Calculated properties

* orthorhombic CsHoZnTe$_{3}$ (Cmcm, No. 63), temperature: 300 K: r2SCAN+rVV10 lattice thermal conductivity 1.2 W/(m K), isotopically pure lattice thermal conductivity 1.2 W/(m K), lattice thermal conductivity in 100 nm grains 0.93 W/(m K), lattice thermal diffusivity 1.0 mm²/s, isochoric heat capacity 1.15 MJ/(m³ K), heat capacity weighted anharmonic linewidth percent of frequency 2.2
* LiFeGe2O6 (C2/c): HSE06 electronic permittivity 3.55, refractive index 1.88, birefringence 0.070, reflectance below the gap 0.094, electronic polarisability 12.5 Å³ per formula unit
* monoclinic YSc$_{3}$O$_{6}$ (P2$_{1}$/m, No. 11), temperature: 600 K: r2SCAN frequency below which heat is carried in 100 nm grains (50%) 114 cm-1, frequency below which heat is carried in 100 nm grains (90%) 310 cm-1
* IrSiS (P21/c): HSE06 + spin-orbit coupling undoped Seebeck coefficient (best conducting, 900 K) 216 μV/K, undoped Seebeck coefficient (second, 900 K) 411 μV/K, undoped Seebeck coefficient (third, 900 K) 438 μV/K
* PdSe2 (C2/c): HSE06 + spin-orbit coupling undoped conductivity over relaxation time (600 K) 0.033 ×10¹⁸ per Ω m s, undoped conductivity over relaxation time (900 K) 0.56 ×10¹⁸ per Ω m s
* trigonal MnAs$_{2}$O$_{6}$ (P-31m, No. 162): r2SCAN+U mean phonon frequency (Mn) 169 cm-1, mean phonon frequency (As) 322 cm-1, mean phonon frequency (O) 516 cm-1
* cubic ZnBe$_{3}$Te$_{4}$ (P-43m, No. 215), hole-type charge carriers: r2SCAN + spin-orbit coupling Seebeck coefficient at 300 K (doping 1e+18 per cm³) 453 μV/K, Seebeck coefficient at 300 K (doping 1e+19 per cm³) 259 μV/K, Seebeck coefficient at 300 K (doping 1e+20 per cm³) 98 μV/K, Seebeck coefficient at 300 K (doping 1e+21 per cm³) 28 μV/K
* hexagonal ScZnSn (P6$_{3}$/mmc, No. 194): PBEsol + spin-orbit coupling highest phonon energy 30 meV
* SrNbF7 (P21/m): r2SCAN energy of formation -3.73 eV/atom
* tetragonal ZrTiO$_{4}$ (zirconium titanate) (I4$_{1}$/a, No. 88), conduction electrons: r2SCAN + spin-orbit coupling Seebeck coefficient at 900 K (doping 1e+18 per cm³) -839 μV/K, Seebeck coefficient at 900 K (doping 1e+19 per cm³) -640 μV/K, Seebeck coefficient at 900 K (doping 1e+20 per cm³) -442 μV/K, Seebeck coefficient at 900 K (doping 1e+21 per cm³) -245 μV/K
* monoclinic ZrV$_{2}$O$_{6}$ (Cm, No. 8): r2SCAN+U and HSE06 highest polar longitudinal frequency 929 cm-1
* orthorhombic CdZnS$_{2}$ (Pmn2$_{1}$, No. 31): HSE06 electronic permittivity 5.14, refractive index 2.27, birefringence 0.029, reflectance below the gap 0.151, electronic polarisability 12.3 Å³ per formula unit